Computed values

We ran HSE06 hybrid DFT on interstitial C near the interface between nitrided SiO2 and the polar faces of 4H-SiC (5.4 Å into the 4H-SiC from interface 2, the C face, (000-1), of 4H-SiC against nitrided SiO2, bonded to 1 C + 2 Si at charge +2, bonded to 4 Si at charge -2) (remark: one site in one model) and found that its total spin magnetisation in charge state 0 is 2 Bohr magnetons, its closest-neighbor bond length of the C atom, to another C, charge state 0 is 1.360 Å, its intrinsic atomic orbital charge, C atom, q = 0 is -0.62 e and its largest Hirshfeld atomic magnetic moment, on C, in charge state 0 is 0.54 Bohr magnetons.
We ran HSE06 hybrid DFT on an O vacancy with added H near the interface of monoclinic HfO2(001) on amorphous SiO2 (0.2 Å into the monoclinic HfO2 from interface 1) (remark: one site in one model; the defect moves or rebonds away from this site; its depth differs with its charge) and found that its total spin magnetisation in charge state +1 is 0.00 Bohr magnetons, its shortest bond distance from the H atom, to a neighbouring Si, charge state +1 is 1.471 Å and its intrinsic atomic orbital charge, H atom, q = +1 is -0.18 e.
We ran HSE06 hybrid DFT on a near-interface Si vacancy, SiO2 on relaxed (001) Si0.75Ge0.25 (1.2 Å into the Si0.75Ge0.25 from interface 1, at a site bonded to 1 Ge + 1 O + 2 Si) (remark: one site in one model; its rebonding leaves an atom further out short of a bond) and found that its total spin magnetisation in charge state -2 is 0.00 Bohr magnetons and its minimum cross-vacancy Si-Ge distance, q = -2 is 2.55 Å.
We ran HSE06 hybrid DFT on an N dangling bond (backed by two Si) near the interface of Si3N4 on GaN(1-100) (at a depth of 3.4 Å in amorphous Si3N4 from interface 2) (remark: one site in one model) and found that its total spin magnetisation in charge state +1 is 0.00 Bohr magnetons, its closest-neighbor bond length of the N atom, to another N, charge state +1 is 1.494 Å and its intrinsic atomic orbital charge, N atom, q = +1 is -0.75 e.
When Si-site P complexed with H in the vicinity of the Si(001)–Si2N2O interface (at a depth of 3.5 Å in the Si from interface 1) is calculated with HSE06 hybrid DFT (remark: one site in one model), the total spin magnetisation in charge state 0 is 0.00 Bohr magnetons.
When an O vacancy near the interface of amorphous Al2O3 on monolayer WSe2 (4.9 Å into the amorphous Al2O3 from interface 2, at a site bonded to 3 Al) is calculated with HSE06+D3(BJ) (remark: one site in one model), the total spin magnetisation in charge state +1 is 1 Bohr magnetons, the minimum Al–Al distance across the vacancy (q = +1) is 3.07 Å and the largest Hirshfeld atomic magnetic moment, on Al, in charge state +1 is 0.40 Bohr magnetons.
When a Ga dangling bond (backed by three N) with added OH near the interface of SiO2 on the polar faces of GaN (0.6 Å into the GaN from interface 1, the Ga face, (0001), of GaN against SiO2) is calculated with HSE06 hybrid DFT (remark: one site in one model; the passivant also bonds to other atoms; its depth differs with its charge), the total spin magnetisation in charge state +2 is 0.00 Bohr magnetons.
We ran HSE06 hybrid DFT on an N vacancy near the interface of SiO2 on Si3N4 (model 2) (6.3 Å from interface 2 in a-Si3N4, coordinated by 3 Si) (remark: one site in one model) and found that its total spin magnetisation in charge state +1 is 0.00 Bohr magnetons and its minimum Si–Si distance across the vacancy (q = +1) is 2.49 Å.
We ran HSE06 hybrid DFT on interstitial O near the interface of amorphous SiO2 on amorphous InGaZnO4 (model 2) (1.9 Å inside a-SiO2 from interface 2, coordinated by 1 O (q = +1) or by 1 In and 1 Si (q = -2)) (remark: one site in one model) and found that its total spin magnetisation in charge state 0 is 0.00 Bohr magnetons, its closest-neighbor bond length of the O atom, to another O, charge state 0 is 1.454 Å and its intrinsic atomic orbital charge, O atom, q = 0 is -0.47 e.
We ran HSE06 hybrid DFT on a gallium vacancy near the interface of Al2SiO5 with the (0001) surface of GaN (in GaN, 6.1 Å from interface 1 (GaN (0001), Ga face, against Al2SiO5), 4 N neighbours) (remark: one site in one model) and found that its total spin magnetisation in charge state -1 is 2 Bohr magnetons, its minimum N–N distance across the vacancy (q = -1) is 3.46 Å and its largest Hirshfeld atomic magnetic moment, on N, in charge state -1 is 0.75 Bohr magnetons.
When a Ga dangling bond with three N back-bonds plus an added H atom near the interface between Si3N4 and the polar faces of Al0.25Ga0.75N (interface 1: metal-face Al0.25Ga0.75N(0001)/Si3N4, 0.6 Å into Al0.25Ga0.75N) is calculated with HSE06 hybrid DFT (remark: one site in one model), the total spin magnetisation in charge state 0 is 0.00 Bohr magnetons.
When O vacancy with added H near the amorphous ZrO2/amorphous Al2O3 interface (at a depth of 5.4 Å in amorphous ZrO2 from interface 1) is calculated with HSE06 hybrid DFT (remark: one site in one model; its depth differs with its charge), the total spin magnetisation in charge state 0 is 1 Bohr magnetons, the shortest bond distance from the H atom, to a neighbouring Zr, charge state 0 is 2.014 Å, the intrinsic atomic orbital charge, H atom, q = 0 is -0.28 e and the largest Hirshfeld atomic magnetic moment, on Zr, in charge state 0 is 0.25 Bohr magnetons.
When C_Al near the a-Al2O3/a-InGaZnO4 interface (0.1 Å from interface 2 in a-Al2O3, coordinated by 4 O) is calculated with HSE06 hybrid DFT (remark: one site in one model), the total spin magnetisation in charge state +1 is 0.00 Bohr magnetons, the shortest bond distance from the C atom, to a neighbouring O, charge state +1 is 1.267 Å and the intrinsic atomic orbital charge, C atom, q = +1 is 0.76 e.
We ran HSE06 hybrid DFT on an O vacancy with added S near the interface of amorphous La2O3 on amorphous SiO2 (1.8 Å into the amorphous La2O3 from interface 1) (remark: one site in one model; a broken-symmetry spin state; its depth differs with its charge) and found that its total spin magnetisation in charge state -2 is 0.00 Bohr magnetons, its shortest bond distance from the S atom, to a neighbouring La, charge state -2 is 2.924 Å, its intrinsic atomic orbital charge, S atom, q = -2 is -0.59 e and its largest Hirshfeld atomic magnetic moment, on La, in charge state -2 is -0.29 Bohr magnetons.
When interstitial Si near the interface of HfO2/SiO2 on Si(001) (2.2 Å into the amorphous SiO2 from interface 2, the first interface of SiO2 with HfO2, bonded to 4 O at charge +2, bonded to 2 O at charge 0) is calculated with HSE06 hybrid DFT (remark: one site in one model; the defect moves or rebonds away from this site; its depth differs with its charge), the total spin magnetisation in charge state +2 is 0.00 Bohr magnetons, the shortest bond distance from the Si atom, to a neighbouring O, charge state +2 is 1.583 Å and the intrinsic atomic orbital charge, Si atom, q = +2 is 1.76 e.
We ran HSE06 hybrid DFT on a Si dangling bond (backed by three Si, a centre of the Pb family) with added SH near the interface of Si(001)/Si4O5N2 system (at a depth of 0.9 Å in the Si from interface 1) (remark: one site in one model) and found that its total spin magnetisation in charge state 0 is 0.00 Bohr magnetons.